Calculated properties

HISS run on HfVS₄ (P2/m) finished: net spin moment = 0.17 μ_B/atom
HSE06 hybrid DFT run on monoclinic NiWO₄, +2% equibiaxial strain in (001) (remark: not the ground state) finished: net spin moment = 0.33 μ_B/atom
HSE12s run on Y₂VPt₃ (R3̄m) finished: net spin moment = 0.51 μ_B/atom
DFT-LDA run on Ti4NbCo (P4/mmm), +6.75% shear strain between [001] and [100] finished: net spin moment = 0.00 μ_B/atom
HSE06+D3(BJ) run on orthorhombic CuGeO₃, -1% equibiaxial strain in (001) (remark: not the ground state) finished: net spin moment = 0.20 μ_B/atom
PBEsol+SOC run on LiCo2GaS4 (I-42m) finished: net spin moment = 0.00 μ_B/atom
HSE06 hybrid DFT run on ScSbCr2O6 (R3) (remark: not the ground state) finished: net spin moment = 0.60 μ_B/atom
GGA-PBEsol run on L12 FePd₃ (Pm3̄m) finished: net spin moment = 1.08 μ_B/atom [measured: saturation moment per atom 1.1 μB (Cu3Au type, polycrystal, atomically ordered, extrapolated to 0 K, magnetisation)]
r2SCAN meta-GGA run on FeB (Cmcm) finished: net spin moment = 0.96 μ_B/atom [measured: FeB (FeB type, Pnma): saturation moment per atom 0.56 μB (bulk magnetic measurements)]
WC run on Ni₄Ag (R3̄m) finished: net spin moment = 0.48 μ_B/atom
r2SCAN meta-GGA run on Ir4Co (I4/m) finished: net spin moment = 0.50 μ_B/atom
r2SCAN meta-GGA run on Gd₂O₂Se (P3̄m1) finished: net spin moment = 2.80 μ_B/atom
TM run on LiSrCuClF₅ (P1) finished: net spin moment = 0.22 μ_B/atom
r²SCAN+rVV10 run on Co₈Sn (I4/mmm) finished: net spin moment = 1.56 μ_B/atom
r2SCAN meta-GGA run on TiMoPt6 (P4/mmm) finished: net spin moment = 0.28 μ_B/atom
HSE03 run on TaPd₂Ni (P4/mmm) finished: net spin moment = 0.27 μ_B/atom
HSE06 hybrid DFT run on Ni4SnSiO8 (F-43m), at 8 GPa finished: net spin moment = 0.57 μ_B/atom
TM run on LaMnGa (P4/nmm) (remark: not the ground state) finished: net spin moment = 1.04 μ_B/atom
DFT-LDA run on CoC₂N₂S₂ (C2/m), P = 1.5 GPa finished: net spin moment = 0.12 μ_B/atom
DFT-LDA run on Cu2MnSnTeSe3 (Cm) finished: net spin moment = 0.60 μ_B/atom
HISS run on Fe₃CoB₂ (Fmm2) finished: net spin moment = 1.72 μ_B/atom
HSEsol run on TiAg2Au (I4/mmm) finished: net spin moment = 0.22 μ_B/atom
OFR2 run on TiIrCoIn (F4̄3m) finished: net spin moment = 0.25 μ_B/atom
GGA-PBEsol run on SbFeO₃ (Pm) (remark: not the ground state) finished: net spin moment = 0.99 μ_B/atom